Simulation summary

r²SCAN+rVV10 predicts that BeAlReO6 [P21, monoclinic] has a shear modulus of 27 GPa and a Young's modulus of 66 GPa.
r²SCAN predicts that CrBeB [Pnma, orthorhombic] has a shear modulus of 198 GPa and a Young's modulus of 443 GPa.
r²SCAN+U predicts that NiCoSiO4 [Imma, orthorhombic] has a shear modulus of 100 GPa and a Young's modulus of 260 GPa.
r²SCAN+rVV10 predicts that NaPt2AlO6 [C2/m, monoclinic] has a shear modulus of 33 GPa and a Young's modulus of 86 GPa.